DFT results

vdW-DF2 run on Fe2Y5(100) surface in C2/c, #15, 7.7 Å thick film finished: work function Φ = 3.00 eV
HSE12s run on Ti3Ru in Cmcm, (010) surface, 13.3 Å film finished: work function Φ = 4.22 eV
SOGGA run on HfS2SnTe2 in P2/m, #10, 2D form, layer count 2 (remark: doubtful) finished: work function Φ = 5.33 eV
DFT (PBEsol) run on ScCoCuIn in F-43m, (110) surface, 8.8 Å film finished: work function Φ = 4.01 eV
DFT (PBEsol) run on Cu2GaPt5(100) surface in Pbam, #55, 5.4 Å thick film finished: work function Φ = 5.14 eV
DFT-LDA run on BiTeS in C2/m, (110) surface, 16.4 Å film finished: work function Φ = 4.70 eV
DFT (PBEsol) run on CoPt3 in I4/mmm, (100) surface, 5.7 Å film finished: work function Φ = 5.41 eV
DFT (PBEsol) run on Au2Cu2Sn(100) surface in P4/mbm, #127, 10.4 Å thick film finished: work function Φ = 4.58 eV
r2SCAN meta-GGA run on Sc2PdAu in P4/mmm, (110) surface, 9.4 Å film finished: work function Φ = 3.49 eV
r²SCAN+D3(BJ)-ATM run on F6MgPd(10-10) surface in R-3, #148, 5.8 Å thick film finished: work function Φ = 9.63 eV
GAM run on LaSc2Al2 in P4/mbm, (100) surface, 12.8 Å film finished: work function Φ = 3.83 eV
HSE12 run on BaGe2Mg2, thin (100)-oriented layer, about 9 Å thick, with zinc in place of the outermost magnesium (remark: doubtful) finished: work function Φ = 3.32 eV
HSE06 hybrid DFT run on AlMo2Ti(110) surface in F-43m, #216, 6.6 Å thick film finished: work function Φ = 4.49 eV
r²SCAN+D3(BJ) run on KAgF5 in C2/m, (100) surface, 4.2 Å film finished: work function Φ = 8.86 eV
r²SCAN+SOC run on Hf2N6Sc3Zr(010) surface in C2/m, #12, 4.8 Å thick film finished: work function Φ = 2.87 eV
r2SCAN meta-GGA run on Ge2HfNi2(100) surface in I4/mmm, #139, 5.7 Å thick film finished: work function Φ = 4.59 eV